[AM05] Ba2ZnNAs in P21/m, aluminum at the zinc position, substitution level 1/8 (remark: doubtful): total magnetic moment per cell = 0.001 μ_B, maximum local spin moment = 0.000 μ_B
[rMS-RPBEl] Hf2ZrSnSe8 in P3m1, bromine at the selenium position (site 3 of 8), substitution level 1/24 (remark: doubtful: the moment doesn't fit the electron count, so bands are partly filled on this k-mesh): total magnetic moment per cell = 0.605 μ_B, maximum local spin moment = 0.107 μ_B
[r²SCAN] NaAlPb2O6 in R3, Pd substituting for Na, 1 in 4 (remark: doubtful: the moment doesn't fit the electron count, so bands are partly filled on this k-mesh): total magnetic moment per cell = 1.618 μ_B, maximum local spin moment = 1.341 μ_B
[r2SCAN+rVV10] SrCaMnSe3 in Cmcm, chlorine at the selenium position (6-fold site), substitution level 1/18 (remark: not the ground state): total magnetic moment per cell = 29 μ_B, maximum local spin moment = 4.273 μ_B
[HSE] 3R β-CuCNS in R3m, V substituting for Cu, 25% V: total magnetic moment per cell = 4 μ_B, maximum local spin moment = 2.830 μ_B
[AM05] RbKAg2Te2 in P-3m1, lead at the silver position, substitution level 1/8 (remark: doubtful: the moment doesn't fit the electron count, so bands are partly filled on this k-mesh): total magnetic moment per cell = 0.889 μ_B, maximum local spin moment = 0.494 μ_B
[r²SCAN] KCuS in Pnma, iodine at the sulfur position, substitution level 1/8: total magnetic moment per cell = 1 μ_B, maximum local spin moment = 0.087 μ_B
[HSE] CuAu-ordered copper indium sulfide in P-4m2, gold at the indium position, substitution level 1/8 (remark: doubtful): total magnetic moment per cell = 0.250 μ_B, maximum local spin moment = 0.032 μ_B
[PBEsol+SOC] BaSrTiSe4 in P21/m, Nb substituting for Ti, 1 in 4: total magnetic moment per cell = 0.991 μ_B, maximum local spin moment = 0.528 μ_B, largest orbital moment magnitude on any atom = 0.035 μ_B
[N12] ordered CdS0.6Te0.4 in Cm, arsenic at the sulfur position (site 2 of 3), substitution level 1/9 (remark: doubtful: the moment doesn't fit the electron count, so bands are partly filled on this k-mesh): total magnetic moment per cell = 0.553 μ_B, maximum local spin moment = 0.097 μ_B
[MGGAC] Mn2Ta2O7 in C2/m, hafnium at the tantalum position, substitution level 1/6 (remark: not the ground state): total magnetic moment per cell = 29 μ_B, maximum local spin moment = 4.577 μ_B
[GGA-PBEsol] A15 Cr3Rh, titanium at the chromium position, substitution level 1/24 (remark: doubtful): total magnetic moment per cell = 0.942 μ_B, maximum local spin moment = 0.507 μ_B
[MS0] CaV2O6 in C2/c, W substituting for V, 1 in 8: total magnetic moment per cell = 1.001 μ_B, maximum local spin moment = 0.916 μ_B
[mBJ] zircon-type hafnium silicate, sodium at the hafnium position, substitution level 1/6: total magnetic moment per cell = 3 μ_B, maximum local spin moment = 0.483 μ_B
[GGA-PBEsol] Cs2ZrCl4Br2 in C2/m, neutral cesium-site vacancy, 36 atoms per supercell: total magnetic moment per cell = 1 μ_B, maximum local spin moment = 0.081 μ_B
[GGA-PBEsol] scheelite-type barium tungstate, ruthenium at the tungsten position, substitution level 1/8: total magnetic moment per cell = 2 μ_B, maximum local spin moment = 0.863 μ_B
[r2SCAN+D3(BJ)] Ga4Al4TeSe7 in P3m1, Hg substituting for Ga (site 2 of 4), 1 in 16 (remark: doubtful: the moment doesn't fit the electron count, so bands are partly filled on this k-mesh): total magnetic moment per cell = 0.777 μ_B, maximum local spin moment = 0.050 μ_B
[GGA-PBEsol] BaMo6Te6 in P-6, antimony at the molybdenum position (site 1 of 2), substitution level 1/12 (remark: doubtful: the moment doesn't fit the electron count, so bands are partly filled on this k-mesh): total magnetic moment per cell = 0.847 μ_B, maximum local spin moment = 0.106 μ_B
[r2SCAN+D3(BJ)] TaOCl2Br in C2/m, neutral tantalum-site vacancy, 30 atoms per supercell: total magnetic moment per cell = 1 μ_B, maximum local spin moment = 0.186 μ_B
[HSE] 4H-SiC in P63mc, Ni substituting for Si (site 2 of 2), 1 in 16 (remark: doubtful): total magnetic moment per cell = 2 μ_B, maximum local spin moment = 1.338 μ_B
[GGA-PBEsol] 8H-zinc sulfide in P63mc, iridium at the zinc position (site 4 of 4), substitution level 1/24 (remark: doubtful: the moment doesn't fit the electron count, so bands are partly filled on this k-mesh): total magnetic moment per cell = 2.75 μ_B, maximum local spin moment = 1.218 μ_B
[TASK] KCr3S5 in C2/m, neutral S vacancy (site 4 of 5), 36-atom cell (remark: not the ground state): total magnetic moment per cell = 38 μ_B, maximum local spin moment = 3.719 μ_B
[r²SCAN] ordered Cd0.625Hg0.375Te in Fmm2, gallium at the mercury position (site 1 of 2), substitution level 1/6 (remark: doubtful): total magnetic moment per cell = 0.249 μ_B, maximum local spin moment = 0.058 μ_B
[r²SCAN] chalcopyrite copper indium diselenide, nickel at the copper position, x_Ni = 10% (remark: doubtful: the moment doesn't fit the electron count, so bands are partly filled on this k-mesh): total magnetic moment per cell = 1.25 μ_B, maximum local spin moment = 0.937 μ_B
[r2SCAN+rVV10] scheelite-type barium molybdate, cobalt at the molybdenum position, substitution level 1/4: total magnetic moment per cell = 3 μ_B, maximum local spin moment = 1.690 μ_B
[r2SCAN+rVV10] β′-MoO3 in P21/c, Mg substituting for Mo (site 1 of 2), 1 in 8: total magnetic moment per cell = 4 μ_B, maximum local spin moment = 1.469 μ_B
[AM05] Rb3K2AuBi2 in R-3m, neutral gold-site vacancy, 32 atoms per supercell: total magnetic moment per cell = 0.969 μ_B, maximum local spin moment = 0.202 μ_B
[GGA-PBEsol] Ba2CdPoO6 in Fm-3m, P substituting for Po, 1 in 4: total magnetic moment per cell = 1.074 μ_B, maximum local spin moment = 0.157 μ_B
[DFT-LDA] Sc4CdZnO8 in F-43m, neutral Zn-on-Sc antisite, 28-atom cell: total magnetic moment per cell = 0.997 μ_B, maximum local spin moment = 0.138 μ_B
[r²SCAN] TaNi5 in F-43m, neutral nickel antisite on the tantalum site, 24 atoms per supercell (remark: doubtful): total magnetic moment per cell = 6.619 μ_B, maximum local spin moment = 0.987 μ_B
[GGA-PBEsol] 1T-titanium diselenide, rhenium at the titanium position, x_Re = 11.1% (remark: doubtful): total magnetic moment per cell = 0.518 μ_B, maximum local spin moment = 0.368 μ_B
[rVV10] Mn2GeBr6 in C2/m, iron at the manganese position, substitution level 1/8 (remark: doubtful: it relaxed to a cell whose proportions differ from the given one's by over 8%): total magnetic moment per cell = 39 μ_B, maximum local spin moment = 4.516 μ_B